First-principles data

| Compound | Symmetry | Method | Result |
|---|---|---|---|
| SrPb2Sn3Te6 | C2/m | r²SCAN+rVV10 | nearest neighbours (Sn–Te) 3.16 Å; nearest neighbours (Pb–Te) 3.25 Å; nearest neighbours (Sr–Te) 3.28 Å |
| Sr2HgAsP | Cmc21 | r²SCAN+rVV10 | energy above hull 0.0 meV/atom; cohesive energy 3.30 eV/atom; density 5.82 g/cm³; formation energy with spin-orbit coupling -1.064 eV/atom |
| Pd6AlSn | P4/mmm | DFT-r2SCAN | mean Bader charge (Pd) -0.44 e; mean Bader charge (Al) 1.74 e; mean Bader charge (Sn) 0.87 e |
| B2 SmTl | - | DFT-r2SCAN | absorption of a small sphere in water (400 to 700 nm) 16 μm²/μm³; absorption of a small sphere in water (700 to 1350 nm) 3.7 μm²/μm³ |
| Sr3IrC4 | C2/m | DFT-r2SCAN | reflectance (450 nm) 34 %; reflectance (550 nm) 34 %; reflectance (633 nm) 33 %; reflectance (650 nm) 33 % |
| Ra2CrPuO6 | Fm-3m | r²SCAN+U | magnetic moment 0.00 μB per atom |
| Y4HfCo5 | P4/mmm | DFT-r2SCAN | field gradient Vzz (Hf) 18.6 ×10²¹ V/m²; field gradient's asymmetry (Hf) 0.00; quadrupole coupling size (Hf) 1515 MHz; highest NQR line (Hf) 325 MHz |
| PdTiSe4 | P2/m | r²SCAN+rVV10 | shear modulus 17.3 GPa; Young's modulus 44.6 GPa; Poisson ratio 0.29; density 5.99 g/cm³; hydrostatic bulk modulus 26.8 GPa; universal anisotropy index 3.7 |
| AcAmN2 | R-3m | DFT-r2SCAN | electrons per atom (filled shells, Ac 6d) 1.4; band centre from the Fermi level (filled shells, Ac 6d) -2.28 eV; electrons per atom (filled shells, Ac 5f) 0.4; band centre from the Fermi level (filled shells, Ac 5f) -2.37 eV; electrons per atom (filled shells, Am 6d) 1.4; band centre from the Fermi level (filled shells, Am 6d) -2.40 eV |
| AgBi4F13 | I-4 | DFT-r2SCAN | electron mass (in the ab plane) 5.9 m_e; electron mass (along c) 2.0 m_e |
| ordered CaMg1.5Zn0.5 | P63/mmc | DFT-r2SCAN | mean Bader basin volume (Ca) 17.5 Å³; mean Bader basin volume (Mg) 23.2 Å³; mean Bader basin volume (Zn) 49.6 Å³ |
| TiPd9Sb2 | P4/mmm | DFT-r2SCAN | calculated band gap with spin-orbit coupling 0.00 eV |
| Y5BiTe4 | I4/mmm | r²SCAN+rVV10 | nearest neighbours (Y–Te) 3.05 Å; nearest neighbours (Y–Bi) 3.09 Å |
| MnGe3I8 | R-3m | r²SCAN+U+rVV10 | largest spin moment within a sphere 4.63 μB |
| Sr5Au2Zn | I4/mcm | DFT-r2SCAN | states at Fermi level with spin-orbit coupling 0.55 per eV per atom |
| Sr2AgGa5 | Cmcm | DFT-r2SCAN | volume 22.4 Å³ per atom |
| Ti3TaN4 | Pm-3m | DFT-r2SCAN | volume 9.8 Å³ per atom |
| CaLaCu4Si2 | P-6m2 | DFT-r2SCAN | nearest neighbours (Cu–Si) 2.37 Å; nearest neighbours (Ca–Cu) 2.88 Å; nearest neighbours (La–Cu) 3.07 Å |
| Sc5Rh3 | Cmmm | DFT-r2SCAN | states at the Fermi level 0.34 per eV per atom |
| LuZnSn2 | P4/nmm | DFT-r2SCAN | mean interband ε2 from 800 to 2500 nm 29 |
| Mn2O3F | C2 | r²SCAN+U | magnetisation 1.35 T; spin polarisation at Fermi level 100 % |
| Ca2Ir5B4 | Fmmm | DFT-r2SCAN | reflectance (450 nm) 46 %; reflectance (550 nm) 47 %; reflectance (633 nm) 45 %; reflectance (650 nm) 45 % |
| Ca2Pd3Si2 | C2/m | DFT-r2SCAN | mean Bader charge (Ca) 1.39 e; mean Bader charge (Pd) -0.87 e; mean Bader charge (Si) -0.08 e |
| Sr2PtSb2 | C2/m | r²SCAN+rVV10 | mean Bader charge (Sr) 1.40 e; mean Bader charge (Pt) -1.24 e; mean Bader charge (Sb) -0.78 e |